First-principles data

With r2SCAN with HSE06 band edges, we obtain for a C-for-P substitution in MgCdSi2P4 (I-4, no. 82) (remark: further charges may be stable) an unpaired-electron count n_unp at a net charge of 0 of 1 and an unpaired-electron count n_unp at a net charge of -1 of 0.00.

Calculations on an In-for-Zn substitution in 10H-ZnS (Wyckoff site 2b, x = 1/3, y = 2/3, z = 0.1) with r2SCAN with HSE06 band edges (remark: further charges may be stable) yield an unpaired-electron count n_unp at a net charge of +1 of 0.00 and an unpaired-electron count n_unp at a net charge of 0 of 1.

With r2SCAN+rVV10 with HSE06 band edges, we obtain for Sb on Se's site in HfSe3 (P21/m) (site 2e at 0.61 0.25 0.83) an unpaired-electron count n_unp at a net charge of +2 of 1, an unpaired-electron count n_unp at a net charge of +1 of 0.00, an unpaired-electron count n_unp at a net charge of 0 of 1 and an unpaired-electron count n_unp at a net charge of -1 of 0.00.

With r2SCAN with HSE06 band edges, we obtain for an Au interstitial defect in β-Si3N4 an unpaired-electron count n_unp at a net charge of +1 of 0.00, an unpaired-electron count n_unp at a net charge of 0 of 1 and an unpaired-electron count n_unp at a net charge of -1 of 0.00.